| crystal | system | theory | remark | indium 3d core-level binding energy minus its mean value in the film without defects [eV] |
|---|---|---|---|---|
| amorphous phase of In-Ga-Zn-O with 1:3:2 cation stoichiometry | In atom (neighbours O at 2.08, 2.12, 2.13, 2.16 and 2.28 Å; nearest metal Ga at 3.09 Å; 2.58 Å from the defect) at interstitial H (charge +1; as a hydroxyl; nearest metals Ga at 2.4 Å, Zn at 2.6 Å, In at 2.6 Å, Ga at 2.7 Å and Zn at 2.9 Å) | r²SCAN ΔSCF | not checked against measurements; a learned potential made the glass; without the cell's charged background, about 0.2 eV higher per unit of positive charge | 0.41 |